compound; space group; method; remark; result
Y2TaNbSn2; P-4m2, tetragonal; hybrid DFT (HSE06); -; mean density of states in a window of roughly ±0.2 eV centred on EF 0.792 states/eV per atom
Ti4IrCo; P4/mmm, tetragonal; MGGAC; -; "mean density of states in a window of roughly ±0.2 eV centred on EF 0.525 states/eV per atom; degree of spin polarisation around EF 5.35 %"
Cu3AgPd5; I-4m2; vdW-DF2; doubtful; mean density of states in a window of roughly ±0.2 eV centred on EF 1.222 states/eV per atom
PuRhAl; P-62m; optB88-vdW; not the ground state; "mean density of states in a window of roughly ±0.2 eV centred on EF 2.537 states/eV per atom; degree of spin polarisation around EF 69.09 %; maximum site-projected spin moment 4.981 μ_B"